At the r²SCAN level, hexagonal ThPtGe (P6$_3$/mmc, #194) shows a ρ$_{calc}$ of 12.66 g/cm3, an atomization energy per atom of 6.36 eV/atom and a Fermi-level density of states of 0.402 per eV per atom.
According to r²SCAN, RbIO4 (I41/a) has a ρ$_{calc}$ of 4.02 g/cm3, an energy relative to competing phases of 93 meV atom⁻¹ and an atomization energy per atom of 2.98 eV/atom. When it is measured, the density is 3.918 g/cm³ (tetragonal H0_4).
At the r2SCAN+rVV10 level, beta-HfNCl shows a ρ$_{calc}$ of 7.46 g/cm3, an energy relative to competing phases of -159 meV atom⁻¹ and an atomization energy per atom of 6.46 eV/atom.
According to r²SCAN, orthorhombic ThBC (Cmcm, #63) has a ρ$_{calc}$ of 9.61 g/cm3, an energy relative to competing phases of 52 meV atom⁻¹, an atomization energy per atom of 7.11 eV/atom and a Fermi-level density of states of 0.54 per eV per atom. Measurements on ThBC (P4122) find a density of 9.47 g/cm³ (from unit cell).